NaLiTa2O6 (R3), 1:1 superlattice | SevenNet-l3i5 (machine-learned potential) | θD^el 445.8 K
HfZr2Pt3 (Immm) | PET-MAD-S 1.6 (machine-learned potential) | θD^el 255.7 K